Computed values

Si4GeC3 [P-43m], -0.5% uniaxial strain along [111]; LAK (remark: doubtful); mean density of states in a window of roughly ±0.2 eV centred on EF 0.084 states/eV per atom
ordered Hf0.5Zr0.5N [No. 187], [1-100] axis strained uniaxially by -0.8%; PET-OMat-S (machine-learned potential); strain energy 0.986 meV per atom; applied uniaxial stress (σ > 0 for tension) -3.253 GPa
MgHg2S3 [No. 156]; DFT-PBEsol (remark: doubtful: the gap is so narrow that the bands may be inverted); harmonic average of the effective mass of holes over crystal directions 0.105 mₑ
SnTiSi2O8 [No. 47]; DFT-PBE; density 4.896 g cm⁻³; mean nearest-neighbour distance 1.863 Å; a 2.900 Å; b lattice parameter 6.364 Å; c-axis lattice parameter 6.446 Å; mean distance d_avg of the 6 nearest atoms from the Ti site 1.941 Å
CoRhAl6 [No. 187]; PET-OMat-S (machine-learned potential); elastic stiffness constant C44 46.88 GPa
HfZrSnO6 [No. 156], at 10 GPa; r2SCAN+rVV10; harmonic average of the effective mass of holes over crystal directions 0.956 mₑ
Al3AsSb2 [No. 156], (11-20) biaxial strain, ε = +3%; PET-MAD-S 1.6+D3(BJ) (machine-learned potential); cell volume per atom 28 Å3/atom
MgSn2O3, 2D sheet, uniaxial strain εxx = +1%, x ∥ shortest lattice vector; HSE06@PBE; calculated Eg 3.2 eV
W2Mo2S3Se5 [Pm]; GFN1-xTB (tight binding); calculated lowest direct band-gap energy E_dir 1.484 eV
InCuSc2O4 [No. 187]; DFT-PBE; E_form -2.4 eV atom⁻¹
ordered In0.75Ga0.25As [No. 215]; DFT-PBEsol (remark: doubtful: it includes the strain energy of another functional's geometry); E_form -0.2 eV atom⁻¹
ScSi2VO8 [No. 119]; PBEsol0; calculated lowest direct band-gap energy E_dir 3.135 eV